PBE predicts that Co2TbB2 (No. 139) (remark: 4f moments left out) has a net magnetization of 0.00 Bohr magnetons per atom.